AlCuAg2 in P4/mmm, #123 (at the lattice parameters of Ni2CuAl) was studied in HSE, where its average DOS within approximately ±0.2 eV of the Fermi level equals 0.192 states/eV per atom, its ⟨vF⟩ equals 13.88 10⁵ m/s, its G_Hill equals 76.33 GPa, its Hill-averaged Young's modulus equals 216.2 GPa, its stiffness matrix element C11 equals 552.4 GPa and its stiffness matrix element C12 equals 327.7 GPa.

Within PET-MAD-S 1.6 (machine-learned potential), AgLuTeSe in P2/m, #10 (remark: without LO-TO splitting) is found to have a top zone-centre optical mode of 161 cm⁻¹.

Within GGA-PBEsol, GaLuO3 in Imma, #74 is found to have a Debye temperature from elastic constants of 371.6 K.

YCsCl2Br2 in R3m, #160 was studied in r²SCAN (remark: doubtful), where its direction-averaged hole mass mh (harmonic mean) equals 1.617 m₀.